Simulation summary

DFT-r2SCAN predicts that PdAu (R-3m) (-1.2% uniaxial strain along [1-100]) has a mean Fermi velocity of 5.334 10⁵ m/s. DFT-r2SCAN predicts that L21 Co2FeGe has a mean Fermi velocity of 9.795 10⁵ m/s and a largest spin moment on one atom of 3.106 μB. revTPSS predicts that CsCl-type MoTa (remark: doubtful) has a mean Fermi velocity of 7.804 10⁵ m/s. DFT-PBE gives CoFe3 (R-3m) (+1% uniaxial strain along [11-20], other dimensions held) a mean Fermi velocity of 2.486 10⁵ m/s, a largest spin moment on one atom of 1.779 μB and a uniaxial stress, positive in tension of 2.858 GPa. DFT-PBE gives Mo2Nb (P-3m1) (remark: doubtful) a mean Fermi velocity of 7.331 10⁵ m/s. DFT-PBEsol gives AuCuAg (I4mm) (remark: doubtful) a mean Fermi velocity of 10.45 10⁵ m/s. MS2 gives AlCuCo (I4mm) a mean Fermi velocity of 4.487 10⁵ m/s. WC predicts that CoAl3 (Pm-3m) (-2.4% uniaxial strain along [111]) (remark: doubtful) has a mean Fermi velocity of 5.543 10⁵ m/s. revTPSS gives hcp Mg (P63/mmc) (at 1.5 GPa) a mean Fermi velocity of 9.820 10⁵ m/s. r²SCAN+D3(BJ) gives MgLa3 (Pm-3m) a mean Fermi velocity of 3.947 10⁵ m/s. DFT-PBE predicts that Pb3In (Fm-3m) (remark: doubtful) has a mean Fermi velocity of 8.888 10⁵ m/s. DFT-PBE predicts that TiVSi2 (Cmmm) (at 8 GPa) (remark: doubtful) has a mean Fermi velocity of 3.316 10⁵ m/s.